Simulation summary

[CCSD(T)//ωB97X-D3(BJ)] gas-phase dissociative electron attachment e⁻ + SiCpMe → SiMe⁻ + Cp (remark: not checked against measurements): reaction threshold energy from thermochemistry at 0 K = 2.18 eV
[B2GP-PLYP-D3(BJ)//ωB97X-D3(BJ)] the gas-phase ion-pair formation e⁻ + InHCl2 → InHCl⁺ + Cl⁻ + e⁻ (remark: not checked against measurements): reaction threshold energy from thermochemistry at 0 K = 7.74 eV
[B2GP-PLYP-D3(BJ)//ωB97X-D3(BJ)] dissociative electron ionisation of an isolated Rh(O)H molecule giving neutral RhH, O⁺ and 2 outgoing electrons (remark: not checked against measurements): reaction threshold energy from thermochemistry at 0 K = 17.63 eV
[ωB97M-V//ωB97X-D3(BJ)] BH(NCO)⁻ formation by electron attachment to gas-phase BH₂(NCO) with loss of a neutral hydrogen atom (remark: not checked against measurements; a ground state's spin is unsure): reaction threshold energy from thermochemistry at 0 K = 3.73 eV